DFT results

According to HSE06, Li₂Na₂Cs₄TeSe₃ [#42] (at 1.5 GPa) has a maximum first-shell Se–neighbour separation r_max of 2.841 Å and a change in cell volume of -6.785 %. According to r2SCAN, Be₃HgS₂Se₂ [#25] (-1.6% biaxial strain in the (001) plane) has a maximum first-shell Se–neighbour separation r_max of 2.234 Å and a relative change in the (001) interplanar spacing of 1.401 %. According to HSE06, ZnBe₃SeTe₃ [#6] (-2% biaxial strain in the (100) plane) has a maximum first-shell Se–neighbour separation r_max of 2.427 Å and a relative change in the (100) interplanar spacing of 0.971 %. According to r2SCAN, ZnMg₃Se₄ [#38] (-1% biaxial strain in the (010) plane) has a maximum first-shell Se–neighbour separation r_max of 2.610 Å and a relative change in the (010) interplanar spacing of 1.062 %. At the HSE06 level, Sc2Se3 [Pnma] (+4.5% biaxial strain in the (001) plane) shows a maximum first-shell Se–neighbour separation r_max of 3.088 Å and a relative change in the (001) interplanar spacing of -3.978 %. At the HSE06+D3 level, SbSeCl [C2/m] (+1% biaxial strain in the (100) plane) shows a maximum first-shell Se–neighbour separation r_max of 2.773 Å. At the r2SCAN level, ZnInScSe₃ [#63] (+2% biaxial strain in the (010) plane) shows a maximum first-shell Se–neighbour separation r_max of 2.824 Å and a relative change in the (010) interplanar spacing of -1.607 %. At the r2SCAN+D3(BJ) level, AlSeCl₇ [#1] (at 6 GPa) shows a maximum first-shell Se–neighbour separation r_max of 2.163 Å and a change in cell volume of -20.21 %. According to r2SCAN+rVV10, PbSnSeTe [Amm2] (+1% biaxial strain in the (010) plane) has a maximum first-shell Se–neighbour separation r_max of 2.682 Å and a relative change in the (010) interplanar spacing of -0.631 %. At the r2SCAN+D3(BJ) level, TiHf₂S₅Se [#8] (+4.5% uniaxial strain along [100]) shows a maximum first-shell Se–neighbour separation r_max of 2.647 Å and a mean transverse strain ε_trans of -0.787 %. According to HSE06+D3, WMo₂Se₆ [#8] (at 1 GPa) has a maximum first-shell Se–neighbour separation r_max of 2.507 Å and a change in cell volume of -2.810 %. At the rVV10 level, elemental selenium [#12] (at 1 GPa) shows a maximum first-shell Se–neighbour separation r_max of 2.358 Å and a change in cell volume of -5.462 %. At the r2SCAN level, Pb₃SnSTeSe₂ [#25] shows a maximum first-shell Se–neighbour separation r_max of 3.334 Å. At the r2SCAN level, CdHgSeTe [Pm] (+1.6% uniaxial strain along [001]) shows a maximum first-shell Se–neighbour separation r_max of 2.740 Å and a mean transverse strain ε_trans of -0.573 %. At the r2SCAN+rVV10 level, ScGeSe₃ [#36] (-0.5% biaxial strain in the (010) plane) shows a maximum first-shell Se–neighbour separation r_max of 3.034 Å and a relative change in the (010) interplanar spacing of 0.415 %. At the HSE06 level, potassium fluoroselenite [#11] (+1.6% uniaxial strain along [100]) shows a maximum first-shell Se–neighbour separation r_max of 1.633 Å and a mean transverse strain ε_trans of -0.406 %.